At the BLYP level, TbScO₃ (terbium scandate) (Pnma) shows a formation energy from the elements of -3.67 eV per atom.